Computed values

[r²SCAN] Zn2IrZr3 [P-3m1]: spectral reflectance R(λ) at 450 nm = 45 %, spectral reflectance R(λ) at 550 nm = 56 %, spectral reflectance R(λ) at 633 nm = 57 %, spectral reflectance R(λ) at 650 nm = 58 %
[r²SCAN] RuLa2Si3 [Fmmm]: C11 = 205 GPa, C12 = 46.7 GPa, C13 = 74.1 GPa, C22 = 140 GPa, C23 = 44.3 GPa, C33 = 199 GPa
[r²SCAN] Ir2TiSc [P4/mmm]: density of states at the Fermi level with spin-orbit coupling = 0.85 per eV per atom, atomization energy per atom with SOC = 6.31 eV/atom
[r²SCAN+U] FeYSbO6 [P312]: enthalpy of formation = -2.21 eV/atom
[r²SCAN+rVV10] SbP [C2]: average volume per atom = 27.1 Å³/atom
[r²SCAN shifted to the HSE06 gap] LaC2IO6 [C2/c]: b-axis refractive index at 589 nm = 1.75, refractive index n at 17° from [100] (λ = 589 nm) = 1.77, 589 nm refractive index for polarization 51° off the c-axis = 2.11
[r²SCAN] ordered Hf2.5Zr2.5Sb3 [Amm2]: worst-axis ρ_0λ = 32.7 ×10⁻¹⁶ Ω m², transport spin polarisation = -17 %
[r²SCAN+rVV10 shifted to the HSE06 gap] ordered SrBr1.5Cl0.5 [C2/m]: static index of refraction (electronic only) = 1.73, clamped-ion dielectric permittivity ε(∞) = 3.00, refractive index at 589 nm = 1.76, Δn (long-wavelength limit) = 0.018, birefringence Δn at 589 nm = 0.019, constringence = 38
[r²SCAN] SnRu6Sc5 [Cmmm]: calculated E_g^SOC = 0.00 eV
[r²SCAN] Cr6WV5 [Cmmm]: density of states at the Fermi level = 0.84 per eV per atom
[r²SCAN] ordered YIn0.8Al0.2 [P4/mmm]: average Y Bader charge = 1.39 e, average In Bader charge = -1.38 e, average Al Bader charge = -1.40 e
[r²SCAN] K3B6O10Cl [R3m]: number of electrons in occupied 3p states per K atom = 6.0, K 3p-band center vs. VBM (occupied states) = -10.98 eV, number of electrons in occupied 2p states per B atom = 1.1, B 2p-band center vs. VBM (occupied states) = -5.44 eV, number of electrons in occupied 2p states per O atom = 4.9, O 2p-band center vs. VBM (occupied states) = -3.28 eV
[HSE06] FeSr2SbO6 [Fm-3m]: calculated lowest direct bandgap = 3.46 eV, calculated E_g^SOC = 3.45 eV
[r²SCAN] ThPtGa [P-62m]: interband contribution to ε_2 at 0.5 eV = 21, interband contribution to ε_2 at 0.75 eV = 32, interband contribution to ε_2 at 1 eV = 29, interband contribution to ε_2 at 1.25 eV = 33, interband contribution to ε_2 at 1.5 eV = 35, interband contribution to ε_2 at 2 eV = 25
[r²SCAN+rVV10] GaLaP [C2/m]: average La Bader charge = 1.65 e, average Ga Bader charge = -0.09 e, average P Bader charge = -1.56 e
[r²SCAN+U+rVV10] TiNaRb2Cl6 [C2/m]: net magnetic moment μ = 0.00 μB/atom
[r²SCAN] Cu6GeMoS8 [P63mc]: ratio of bulk modulus to shear modulus = 2.31, longitudinal speed of sound = 4.86 km/s, transverse speed of sound = 2.54 km/s, average elastic wave velocity v_m = 2.85 km/s, Θ_D = 319 K, minimum lattice thermal conductivity κ_min = 0.78 W/m·K
[r²SCAN] Sn2AlZr6 [P-62m]: zz component of the Al electric-field-gradient tensor in its principal axis system = -1.21 ×10²¹ V/m², aluminum electric field gradient (EFG) asymmetry parameter = 0.00, magnitude of C_Q(Al) = 4.28 MHz, maximum aluminum nuclear quadrupole resonance (NQR) frequency = 1.28 MHz, zz component of the Sn electric-field-gradient tensor in its principal axis system = 11.6 ×10²¹ V/m², tin electric field gradient (EFG) asymmetry parameter = 0.00
[r²SCAN] Ga2Nb3N [P4132]: optical absorption per unit volume of a small spherical particle in water between 400 and 700 nm = 12 μm²/μm³, optical absorption per unit volume of a small spherical particle in water between 700 and 1350 nm = 4.7 μm²/μm³
[r²SCAN] AgMgBaGe2 [I-4m2]: number of electrons in occupied 4p states per Ge atom = 3.7, centroid of the occupied Ge 4p PDOS (E_F = 0) = -2.24 eV
[r²SCAN] Zn4Rh3 [R-3]: hyperbolic spectral bandwidth Δ(ħω) = 0.00 eV, mean interband ε″ (800–2500 nm) = 24
[r²SCAN+U] FeAsO4 [P3121]: band gap pressure coefficient = 17.5 meV/GPa, calculated hydrostatic deformation potential of the gap (dE_g/dlnV) = -0.42 eV, calculated volume deformation potential of the minimum direct band gap = -0.42 eV, volume dependence of the magnetic moment, ∂ln m/∂ln V = 0.00, hydrostatic bulk modulus = 24.3 GPa
[r²SCAN+rVV10] Pb2Cs2TeSe2 [C2/m]: convex hull distance ΔE_hull = 47 meV atom⁻¹, cohesive energy = 3.13 eV/atom, theoretical density = 5.95 g cm⁻³, formation energy per atom including spin-orbit coupling = -0.861 eV/atom
[r²SCAN+rVV10] NbLiRbCl6 [P-31c]: electron mass m* in the basal (ab) plane = 13 m0, electron effective mass along c = 47 m0
[r²SCAN shifted to the HSE06 gap] KMgHBr2 [P4/mmm]: refractive index for 589 nm light polarised normal to the c axis = 1.84, index of refraction along c at a wavelength of 589 nm = 1.79
[r²SCAN] MgCu2F8 [P21/c]: band gap pressure coefficient = -63.4 meV/GPa, calculated hydrostatic deformation potential of the gap (dE_g/dlnV) = 2.41 eV, calculated volume deformation potential of the minimum direct band gap = 2.37 eV, hydrostatic bulk modulus = 38.1 GPa
[r²SCAN+rVV10] PaCe3K4S8 [R-3m]: average volume per atom = 27.5 Å³/atom
[r²SCAN] Nb12NiAl3 [Pmmm]: density of states at the Fermi level = 1.21 per eV per atom
[r²SCAN+U] Tl4PbPu3O12 [Im-3m]: average volume per atom = 16.5 Å³/atom
[r²SCAN+U+rVV10] Ge2VI6 [C2/m]: average Ge Bader charge = 0.75 e, average V Bader charge = 1.22 e, average I Bader charge = -0.45 e
[r²SCAN+rVV10] AlKSiS4 [I-4]: zz component of the K electric-field-gradient tensor in its principal axis system = 1.61 ×10²¹ V/m², potassium electric field gradient (EFG) asymmetry parameter = 0.00, magnitude of C_Q(K) = 2.35 MHz, maximum potassium nuclear quadrupole resonance (NQR) frequency = 1.18 MHz, zz component of the Al electric-field-gradient tensor in its principal axis system = 0.73 ×10²¹ V/m², aluminum electric field gradient (EFG) asymmetry parameter = 0.00
[r²SCAN] GaPt6Rh [Fmmm]: bulk elastic modulus = 252 GPa